Simulation summary

Calculations on Si$_{3}$Ge:In (P-4m2, [In] = 2.5×10²⁰ cm⁻³, 2.08% of Ge sites) (periodically doped ordered alloy, neutral impurities, r2SCAN cell parameters from before doping, excluding SOC) with TASK on r2SCAN geometries (remark: the same calculation in HSE06 missed its lab check) yield an optical effective mass of the holes of 0.302 m_e and a unscreened plasma energy of 1.07 eV.
Calculations on 2H-MoSe2 (P63/mmc) with V on 3.12% of the Mo sites (5.0×10²⁰ cm⁻³) (bulk layered crystal, periodic array of neutral dopants, at the undoped r2SCAN+rVV10 lattice, no spin-orbit coupling) with LAK on r2SCAN+rVV10 geometries (remark: the same calculation in HSE06 missed its lab check; the sampled k-points may miss some valleys) yield an optical effective mass of the holes of 1.04 m_e and a unscreened plasma energy of 0.817 eV.
With r²SCAN, we obtain for B-doped Si$_{3}$Ge (P-4m2, 1.5×10²¹ cm⁻³, 4.17% of Si sites substituted) (ordered alloy, periodic array of neutral dopants, site beside 4 Si, at the undoped r2SCAN lattice, site symmetry -42m, no spin-orbit coupling) (remark: the same calculation in HSE06 missed its lab check; another form is close in energy, and other methods may prefer it) an optical effective mass of the holes of 0.375 m_e and a unscreened plasma energy of 2.35 eV.
Calculations on F-43m SiGe containing 8.7×10²⁰ cm⁻³ of Al_Si defects (3.7% of Si sites) (periodically doped ordered alloy, neutral impurities, r2SCAN cell parameters from before doping, excluding SOC) with HSE06 on r2SCAN geometries (remark: this method missed its lab check) yield an optical effective mass of the holes of 0.331 m_e and a unscreened plasma energy of 1.90 eV.
Calculations on heavily doped Si (Fd-3m) with Ga substituting for 0.781% of the host atoms (3.9×10²⁰ cm⁻³) (neutral dopants arranged periodically, fixed undoped r2SCAN cell, without spin-orbit interaction) with TASK on r2SCAN geometries (remark: the same calculation in HSE06 missed its lab check) yield an optical effective mass of the holes of 0.323 m_e and a unscreened plasma energy of 1.29 eV.
With TASK on r2SCAN geometries, we obtain for Si$_{3}$Ge:In (P-4m2, [In] = 7.5×10²⁰ cm⁻³, 2.08% of Si sites) (ordered alloy, periodic array of neutral dopants, site beside 2 Si and 2 Ge, at the undoped r2SCAN lattice, site symmetry mm2, no spin-orbit coupling) (remark: the same calculation in HSE06 missed its lab check; another form is close in energy, and other methods may prefer it) an optical effective mass of the holes of 0.331 m_e and a unscreened plasma energy of 1.77 eV.
With LAK on r2SCAN+rVV10 geometries, we obtain for 2H-stacked WSe$_{2}$ (P63/mmc) in which niobium substitutes for 4.17% of the tungsten atoms (impurity density 6.7×10²⁰ cm⁻³) (bulk layered material, ordered neutral dopants, lattice constants fixed at pristine r2SCAN+rVV10 values, SOC neglected) (remark: the same calculation in HSE06 missed its lab check; the sampled k-points may miss some valleys) an optical effective mass of the holes of 0.862 m_e and a unscreened plasma energy of 1.04 eV.
Calculations on F-43m SiGe containing 7.3×10²⁰ cm⁻³ of Ga_Ge defects (3.12% of Ge sites) (periodically doped ordered alloy, neutral impurities, r2SCAN cell parameters from before doping, excluding SOC) with TASK on r2SCAN geometries (remark: the same calculation in HSE06 missed its lab check) yield an optical effective mass of the holes of 0.294 m_e and a unscreened plasma energy of 1.85 eV.
Calculations on 2H-MoSe2 (P63/mmc) with Ta on 2% of the Mo sites (3.2×10²⁰ cm⁻³) (bulk layered crystal, periodic array of neutral dopants, at the undoped r2SCAN+rVV10 lattice, no spin-orbit coupling) with LAK on r2SCAN+rVV10 geometries (remark: the same calculation in HSE06 missed its lab check) yield an optical effective mass of the holes of 0.983 m_e and a unscreened plasma energy of 0.673 eV.
Calculations on B-doped 3C-SiC (F-43m) with 6.25% of the Si sites substituted (3.0×10²¹ cm⁻³) (neutral dopants arranged periodically, fixed undoped r2SCAN cell, without spin-orbit interaction) with LAK on r2SCAN geometries (remark: the same calculation in HSE06 missed its lab check) yield an optical effective mass of the holes of 0.724 m_e and a unscreened plasma energy of 2.40 eV.
With r2SCAN on r2SCAN+rVV10 geometries, we obtain for 2H-stacked MoTe$_{2}$ (P63/mmc) in which tantalum substitutes for 3.12% of the molybdenum atoms (impurity density 4.1×10²⁰ cm⁻³) (bulk layered material, ordered neutral dopants, lattice constants fixed at pristine r2SCAN+rVV10 values, SOC neglected) (remark: the same calculation in HSE06 missed its lab check; the sampled k-points may miss some valleys) an optical effective mass of the holes of 1.36 m_e and a unscreened plasma energy of 0.642 eV.
With TASK on r2SCAN geometries, we obtain for F-43m SiGe containing 3.7×10²⁰ cm⁻³ of In_Ge defects (1.56% of Ge sites) (periodically doped ordered alloy, neutral impurities, r2SCAN cell parameters from before doping, excluding SOC) (remark: the same calculation in HSE06 missed its lab check) an optical effective mass of the holes of 0.289 m_e and a unscreened plasma energy of 1.32 eV.